## TaSe2 (P-6m2)
DFT (LDA) results
DOS within ~0.4 eV of E_F: 0.661 states/eV per atom

## HfTa2Si2 (P4/mbm, no. 127)
hybrid DFT (HSE06) results
DOS within ~0.4 eV of E_F: 0.200 states/eV per atom